DFT results

Task: estimate the HSE06 hybrid DFT result for cubic Mg<sub>3</sub>HgTe<sub>4</sub> in P-43m (pressurized to 6 GPa).
Answer: a-axis length 6.228 angstrom, ρ 5.387 g/cc, mean nearest-neighbour distance 2.689 angstrom, shortest Mg–neighbor distance in the first coordination shell 2.681 angstrom, longest Mg–neighbour distance in the first coordination sphere 2.681 angstrom and dilatation ΔV/V -11.51 %

Task: estimate the DFT-LDA result for monoclinic ZnGa<sub>2</sub>GeN<sub>4</sub> in Pm.
Answer: enthalpy of formation -0.6 eV atom⁻¹

Q: What does DFT (PBEsol) give for tetragonal Cs<sub>2</sub>MoF<sub>5</sub> in P4/mmm ((001) in-plane biaxial strain of +1.5%) (remark: not the ground state)?
A: The max. atomic spin moment m<sub>s</sub> is 1.871 Bohr magnetons, the strain-induced change in total energy is 1.113 meV per atom and the ⟨σ<sub>∥</sub>⟩ (tension positive) is 0.511 GPa.

Q: What does HSE06 hybrid DFT give for hexagonal K<sub>3</sub>AgTe in P6<sub>3</sub>/m?
A: The enthalpy of formation is -0.6 eV atom⁻¹.

Task: estimate the DFT-LDA result for monoclinic InGeS<sub>3</sub> in C2/m.
Answer: average volume per atom 21 A^3/atom

Task: estimate the HSE06+D3(BJ) result for trigonal Pt<sub>5</sub>S<sub>3</sub>Se<sub>5</sub>Te<sub>2</sub> in P3m1 (pressurized to 8 GPa).
Answer: density of states within about 0.4 eV of the Fermi energy 0.223 states/eV per atom

Task: estimate the DFT (PBEsol) result for InGaPSb in R3m (remark: without LO-TO splitting).
Answer: top zone-centre optical mode 337 cm-1

Task: estimate the HSE06 hybrid DFT result for cubic Al<sub>3</sub>InSe<sub>4</sub> in Pm-3m.
Answer: calculated energy band gap 0.0 eV

Task: estimate the PBEsol+D3(BJ) result for tetragonal K<sub>5</sub>BrI<sub>4</sub> in I4/mmm.
Answer: average electron effective mass 0.34 m_e

Task: estimate the DFT (PBEsol) result for rhombohedral MgZn<sub>3</sub>STe<sub>3</sub> in R3m (at the lattice parameters of CdZn<sub>3</sub>STe<sub>3</sub>) (remark: doubtful).
Answer: direction-averaged optical dielectric constant 7.685 and static refractive index n(0) averaged over directions 2.772

Q: What does HSE06 hybrid DFT give for tetragonal ScCu<sub>2</sub>Si<sub>2</sub> in I4/mmm?
A: The density of states within about 0.2 eV of the Fermi energy is 0.171 states/eV per atom.

Task: estimate the r2SCAN meta-GGA result for WC-type tantalum(III) nitride ((10-10) in-plane biaxial strain of -0.75%).
Answer: wavenumber of the lowest-lying optical phonon at the Brillouin zone centre (negative if imaginary) 534.9 cm-1

Task: estimate the DFT (PBEsol) result for the rubidium potassium silver antimonide RbK2Ag3Sb2 in No. 166 (remark: doubtful).
Answer: ε(0) 13

Q: What does r2SCAN meta-GGA give for B4N2PAs in R3m?
A: The calculated energy band gap is 0.2 eV.

Q: What does r2SCAN meta-GGA give for tetragonal Ta<sub>2</sub>Mo<sub>3</sub> in I4/mmm (at the lattice parameters of W<sub>2</sub>Mo<sub>3</sub>)?
A: The density of states within about 0.2 eV of the Fermi energy is 0.498 states/eV per atom, the direction-averaged ω<sub>p</sub> is 7.478 eV, the ω<sub>p</sub> (basal plane) is 7.729 eV, the Drude plasma energy ħω_p along the c axis is 6.948 eV, the directionally averaged resistivity–mean free path product is 7.516 10⁻¹⁶ Ω m² and the resistivity–mean free path product in the basal plane is 6.982 10⁻¹⁶ Ω m².

Q: What does PBEsol+D3(BJ) give for AuNO2F6 in P2/m (at 0.5 GPa)?
A: The average volume per atom is 12 A^3/atom.